At the r2SCAN+rVV10 level, TiO(OH)2·H2O in Cm, monoclinic shows a formation energy per atom of -1.8 eV per atom. At the r2SCAN meta-GGA level, K2NiO2 in R-3m, rhombohedral shows a formation energy per atom of -1.3 eV per atom. At the GGA-PBE level, CaYRu4 in P63mc shows a formation energy per atom of -0.1 eV per atom. At the r2SCAN meta-GGA level, GdAu in Immm, orthorhombic shows a formation energy per atom of -0.8 eV per atom. According to GGA-PBE, double perovskite Sr2InSbO6 has a formation energy per atom of -2.1 eV per atom. According to GGA-PBE, Pr3Mg3Cu2Ag in P-62m has a formation energy per atom of -0.2 eV per atom. At the r2SCAN meta-GGA level, Na5InO4 in P-42m, tetragonal shows a formation energy per atom of -1.4 eV per atom. At the r2SCAN+rVV10 level, Ba2Cu3O4Br2 in I4/mmm, tetragonal shows a formation energy per atom of -1.7 eV per atom. According to GGA-PBE, Ca3Bi in Pm-3m, cubic has a formation energy per atom of -0.5 eV per atom. At the GGA-PBE level, YGe3 in Cmcm, orthorhombic shows a formation energy per atom of -0.5 eV per atom. According to GGA-PBE, LiSc4Sn3 in P-6c2, hexagonal has a formation energy per atom of -0.6 eV per atom. According to r2SCAN meta-GGA, Li3Ag2Sb in P-62m, hexagonal has a formation energy per atom of -0.2 eV per atom.